DFT results

Crystal & Case & Theory & Remark & Result \\
\hline
m-HfO$_{2}$ & F substitutional on O neighboring a C substitutional on O, q = +2, 3-coordinate O site, point group C1 & PBEsol at r²SCAN's lattice & - & length of the defect's C-O bond 1.440 Å; average F–Hf bond length over 3 bonds to the defect F 2.207 Å \\
bare Ru(0001) slab & C atom (in C9H9O3Ru; bonded to O and Ru; one of 3 alike) of the adsorbed product of the step Ru(dmbd)(CO)3 → C9H9O3Ru* + H* (Ru(dmbd)(CO)3 dissociates at a C-H bond of one of the diene's methyls; dmbd = 2,3-dimethylbutadiene), adsorbed at an areal density of 0.99/nm² & r²SCAN+rVV10 & the product may have lower forms & d(C–O) 1.14 Å; d(C–Ru) 1.90 Å; height z (z = 0 at the top heavy atom of the adsorbate-free surface) 4.6 Å \\
low quartz (SiO$_{2}$) & C interstitial, C1-symmetric defect with net charge 0 & DFT-r2SCAN & - & length of the defect's C-O bond 1.231 Å; net spin magnetic moment 0 μB \\